r²SCAN predicts that PrBS<sub>3</sub> (Pna2<sub>1</sub>) (remark: 4f levels left out) has a band gap pressure coefficient of 4.1 meV/GPa, a calculated band-gap deformation potential dE_g/d ln V of -0.24 eV, a calculated V(∂E<sub>g</sub>^dir/∂V) of 0.85 eV and an inverse volume compressibility of 58.7 GPa.
r²SCAN predicts that Rh<sub>3</sub>Gd (P6<sub>3</sub>/mmc) (remark: metallic, and in good metals electrons carry most of the heat) has a K/G of 2.73, a longitudinal wave speed c<sub>L</sub> of 4.85 km/s, a transverse wave speed c<sub>T</sub> of 2.41 km/s, an average elastic wave velocity v<sub>m</sub> of 2.70 km/s, a T<sub>Debye</sub> of 311 K and a minimum lattice contribution to the thermal conductivity of 0.81 W/(m K).
r²SCAN gives Cu<sub>8</sub>Ge<sub>3</sub> (C2/m) a ratio of absorption cross-section to particle volume for a small sphere suspended in water at wavelengths of 400 to 700 nm of 20 μm²/μm³ and a ratio of absorption cross-section to particle volume for a small sphere suspended in water at wavelengths of 700 to 1350 nm of 2.5 μm²/μm³.
r²SCAN predicts that SnY<sub>3</sub>C (Pm-3m) has a stiffness coefficient c<sub>11</sub> of 189 GPa, a stiffness coefficient c<sub>12</sub> of 35.7 GPa and a stiffness coefficient c<sub>44</sub> of 62.2 GPa.